Calculated properties

| compound | space group | theory | remark | energy difference ΔE with respect to the Cmc21 phase [meV atom⁻¹] |
|---|---|---|---|---|
| silicon monotelluride | F-43m, #216 | r2SCAN-L | doubtful: it includes the strain energy of another functional's geometry | 661.9 |